Within DFT (PBEsol), fluorine at the symmetric [11̄0] tilt boundary Σ3 (112) of fcc rhodium (areal solute density 1.41 atoms/nm²) (remark: the same calculation in r2SCAN missed its lab check) is found to have a segregation energy at the most favorable segregation site, referenced to the lowest-energy bulk Rh site (negative means segregation is favorable) of -1.04 eV.